crystal  symmetry  case  theory  remark  net magnetic moment [μB per atom]
Hf3Cu2Zn  P4/mmm, #123  -  HSE06  -  0.29
SrCoF6  R-3m  +2.25% uniaxial strain along [1-100]  r2SCAN  -  0.62
KFePb2O6  R3, #146  -  LDA  not the ground state; doubtful: it relaxed to a cell whose proportions differ from the given one's by over 8%  0.16
MnPd3  R-3m, #166  -  HSE06  -  1.28
ErPdBi  F-43m  -  PBEsol  -  0.89
Ba2MnTeO6  Fm-3m, #225  -1.5% biaxial strain parallel to (001)  PBEsol  not the ground state  0.50
MoPd6Al  P4/mmm, #123  -  HISS  -  0.24
HfMnIrRh  F-43m, #216  -  HSE06  -  1.26